Calculated properties

orthorhombic InY₃Se₆ (space group #36) by r²SCAN+rVV10 → indium electric field gradient (Vzz) -6.93 ×10²¹ V/m², indium electric field gradient (EFG) asymmetry parameter 0.59, In NQCC (absolute value) 129 MHz, highest nuclear quadrupole resonance frequency of indium 20.9 MHz
tetragonal AgCoLa₂C (space group #123) by r2SCAN → CIE 1976 lightness 78, a* -3, b* 7, chroma C* 8
orthorhombic ScBaAsH₂ (space group #63) by r2SCAN → number of electrons in occupied 4p states per As atom 4.4, occupied As 4p band center relative to the valence band maximum -2.13 eV, number of electrons in occupied 1s states per H atom 1.5, occupied H 1s band center relative to the valence band maximum -3.66 eV
rhombohedral Rh₄Y₃La (space group #166) by r2SCAN → volume per atom 20.7 A^3/atom
monoclinic Cd₃Rb₂O₄ (space group #15) by r²SCAN shifted to the HSE06 gap → refractive index along the c axis at 589 nm 2.20, refractive index nb at 589 nm 2.27, n(589 nm) for E ⊥ bc 2.31
HfTiZnN (space group Cmcm) by r2SCAN → formation energy per atom -1.18 eV/atom
orthorhombic Ga₃NiLa₂ (space group #69) by r2SCAN → La 5d partial density of states at the Fermi level per eV per La atom 1.09, La 4f partial density of states at the Fermi level per eV per La atom 0.11, Ni 3d partial density of states at the Fermi level per eV per Ni atom 0.84, Ga 4s partial density of states at the Fermi level per eV per Ga atom 0.023, Ga 4p partial density of states at the Fermi level per eV per Ga atom 0.73
cubic CuNiSc₄ (space group #216) by r2SCAN → G 25.4 GPa, elastic modulus (E) 68.9 GPa, lateral contraction ratio ν 0.36, theoretical density 4.41 g cm⁻³, incompressibility K 80.6 GPa, A^U 0.08
Ba4SrMn2O9 (space group P321) by r²SCAN+U → formation energy per atom -2.72 eV/atom
SrMgOsO6 (space group P312) by r²SCAN shifted to the HSE06 gap → real part of the refractive index at 589 nm with the electric field perpendicular to c 2.62, refractive index along the c axis at 589 nm 2.61
orthorhombic RhZnF₇ (space group #74) by r2SCAN → stiffness coefficient c11 89.3 GPa, stiffness coefficient c12 30.0 GPa, stiffness coefficient c13 11.3 GPa, stiffness coefficient c22 63.5 GPa, stiffness coefficient c23 12.5 GPa, stiffness coefficient c33 11.0 GPa
CsNp(PO4)2 (space group P-3) by r²SCAN+U → average Cs Bader charge 0.93 e, average Np Bader charge 2.90 e, average P Bader charge 3.86 e, average O Bader charge -1.44 e